| Crystal | Space group | Case | Theory | Remark | Result | expt. |
|---|---|---|---|---|---|---|
| tetragonal zirconium silicate (ZrSiO4) | No. 115 | - | DFT (PBE) | - | D_calc 4.800 g cm⁻³; mean nearest-neighbor separation 1.884 Å; a-axis lattice constant 3.333 Å; c-axis length 5.710 Å; average distance from the Si site to its 4 nearest neighbors 1.813 Å | ZrSiO4 (phase not stated): density 4.6 g/cm³ (293 K) |
| cubic CuLiPd2 | No. 225 | - | DFT (PBE) | - | D_calc 8.686 g cm⁻³; mean nearest-neighbor separation 2.601 Å; a-axis lattice constant 6.006 Å; average distance from the Cu site to its 8 nearest neighbors 2.601 Å | - |
| gamma-brass (Cu5Zn8) | - | (001) in-plane biaxial strain of -1% | DFT (PBE) | - | D_calc 8.063 g cm⁻³; mean nearest-neighbor separation 2.535 Å; smallest first-neighbour distance of copper 2.518 Å; maximum distance from Cu to its first-shell neighbors 2.851 Å; (001) out-of-plane strain 0.804 % | - |
| trigonal Mg3O4Zn | No. 164 | P-3m1 ordering, 25% unlike pairs | DFT (PBE) | - | D_calc 3.664 g cm⁻³; mean nearest-neighbor separation 2.027 Å; a-axis lattice constant 3.510 Å; c-axis length 17.18 Å | - |
| BaLa2Zr | P-6m2 | - | DFT (PBEsol) | - | D_calc 6.316 g cm⁻³; mean nearest-neighbor separation 3.389 Å; a-axis lattice constant 3.586 Å; c-axis length 11.96 Å; average distance from the La site to its 12 nearest neighbors 3.614 Å | - |
| tetragonal Ag2NbO6Ta | No. 83 | - | DFT (PBEsol) | - | D_calc 8.119 g cm⁻³; mean nearest-neighbor separation 2.086 Å; a-axis lattice constant 5.503 Å; c-axis length 3.954 Å; average distance from the Ag site to its 4 nearest neighbors 2.492 Å | - |
| rhombohedral Cd2GeO6Sn | No. 146 | - | DFT (PBE) | - | D_calc 7.226 g cm⁻³; mean nearest-neighbor separation 2.010 Å; a-axis lattice constant 5.464 Å; c-axis length 13.66 Å; average distance from the Cd site to its 3 nearest neighbors 2.210 Å | - |
| cubic HfO4Ti | No. 216 | (001) in-plane biaxial strain of +0.5% | DFT (PBEsol) | - | D_calc 3.002 g cm⁻³; mean nearest-neighbor separation 1.826 Å; smallest first-neighbour distance of hafnium 1.931 Å; maximum distance from Hf to its first-shell neighbors 1.931 Å; (001) out-of-plane strain -0.793 % | unstrained HfO4Ti (Pbcn): density 7.21 g/cm³ |
| cubic titanium carbide | - | +2% [001] uniaxial strain | DFT (PBEsol) | - | D_calc 4.946 g cm⁻³; mean nearest-neighbor separation 2.141 Å; smallest first-neighbour distance of titanium 2.141 Å; maximum distance from Ti to its first-shell neighbors 2.192 Å; mean transverse strain ε_trans -0.354 % | unstrained TiC (fcc, Fm-3m): density 4.94 g/cm³ |
| AgAlTe2 | I-42d | - | DFT (PBEsol) | - | D_calc 5.415 g cm⁻³; mean nearest-neighbor separation 2.662 Å; a-axis lattice constant 6.283 Å; c-axis length 12.12 Å; average distance from the Ag site to its 4 nearest neighbors 2.746 Å | a = 6.309, c = 11.85 Å (chalcopyrite, 298 K) |
| monoclinic S5TaV | No. 6 | P = 6 GPa | DFT (PBE) | - | D_calc 4.864 g cm⁻³; mean nearest-neighbor separation 2.283 Å; smallest first-neighbour distance of tantalum 2.336 Å; maximum distance from Ta to its first-shell neighbors 2.655 Å; (V − V0)/V0 -14.36 % | - |
| cubic Fe3Sn | No. 225 | - | DFT (PBE) | doubtful | D_calc 8.727 g cm⁻³ | - |
| orthorhombic O8TaTi3 | No. 65 | - | DFT (PBE) | - | D_calc 5.650 g cm⁻³; mean nearest-neighbor separation 1.986 Å; a-axis lattice constant 6.622 Å; cell parameter along the b axis 6.682 Å; c-axis length 6.012 Å; average distance from the Ti site to its 6 nearest neighbors 2.000 Å | - |
| cubic Hf2O7Sb2 | No. 227 | - | DFT (PBEsol) | - | D_calc 8.093 g cm⁻³; mean nearest-neighbor separation 2.127 Å; a-axis lattice constant 10.54 Å; average distance from the Hf site to its 6 nearest neighbors 2.069 Å | - |
| orthorhombic tin (Sn) | No. 74 | - | DFT (PBEsol) | - | D_calc 7.343 g cm⁻³; mean nearest-neighbor separation 3.021 Å; a-axis lattice constant 5.655 Å; cell parameter along the b axis 5.993 Å; c-axis length 3.168 Å; average distance from the Sn site to its 6 nearest neighbors 3.087 Å | Sn (body-centred tetragonal, I41/amd): density 7.28 g/cm³ |
| vacancy-ordered double perovskite Rb2ZrCl6 | Fm-3m | - | DFT (PBE) | - | D_calc 2.751 g cm⁻³; mean nearest-neighbor separation 2.753 Å; a-axis lattice constant 10.47 Å; average distance from the Rb site to its 12 nearest neighbors 3.703 Å | density 2.94 g/cm³ (298 K), a = 10.18 Å (K2PtCl6 type) |
| tetragonal As2CdFeNa2 | No. 115 | AFM stacking of FM (100) layers | DFT (PBEsol) | - | D_calc 4.871 g cm⁻³; mean nearest-neighbor separation 2.757 Å | - |
| tetragonal O6SbSr2Ta | No. 123 | - | DFT (PBE) | - | D_calc 6.435 g cm⁻³; mean nearest-neighbor separation 2.220 Å; a-axis lattice constant 4.186 Å; c-axis length 8.453 Å; average distance from the Sb site to its 6 nearest neighbors 2.154 Å | - |
| tetragonal BaO2PTa | No. 123 | - | DFT (r2SCAN) | - | D_calc 7.360 g cm⁻³; mean nearest-neighbor separation 2.337 Å; a-axis lattice constant 4.176 Å; c-axis length 4.933 Å; average distance from the P site to its 2 nearest neighbors 2.466 Å | - |
| rhombohedral CoNi2O6W | No. 146 | - | DFT (PBE) | - | D_calc 7.240 g cm⁻³; mean nearest-neighbor separation 1.956 Å; a-axis lattice constant 5.057 Å; c-axis length 14.17 Å | - |
| orthorhombic lanthanum oxide (La2O3) | No. 62 | - | DFT (PBE) | - | D_calc 6.692 g cm⁻³; mean nearest-neighbor separation 2.420 Å; a-axis lattice constant 6.345 Å; cell parameter along the b axis 3.616 Å; c-axis length 14.09 Å; closest interatomic contact involving lanthanum 2.367 Å | La2O3 (hexagonal, P-3m1): density 6.565 g/cm³ |
| LiNbO3-type magnesium titanate | No. 161 | - | DFT (PBEsol) | - | D_calc 3.929 g cm⁻³; mean nearest-neighbor separation 1.890 Å; a-axis lattice constant 5.068 Å; c-axis length 13.70 Å; average distance from the Mg site to its 6 nearest neighbors 2.093 Å | a = 5.077, c = 13.716 Å (LiNbO3-type, quenched from 21 GPa and 1600 °C, measured at ambient pressure, powder X-ray diffraction); MgTiO3 (R-3): density 4 g/cm³ |
| Mg2CaHgTe4 | R3m | - | DFT (PBE) | - | D_calc 5.728 g cm⁻³; mean nearest-neighbor separation 3.046 Å; a-axis lattice constant 4.336 Å; c-axis length 42.71 Å; average Te-site bond length (first coordination sphere) 3.070 Å | - |
| Ag3Au3Sn2 | P-6m2 | - | DFT (PBEsol) | - | D_calc 12.99 g cm⁻³; mean nearest-neighbor separation 2.934 Å; a-axis lattice constant 5.960 Å; c-axis length 4.789 Å; average distance from the Ag site to its 12 nearest neighbors 2.960 Å | - |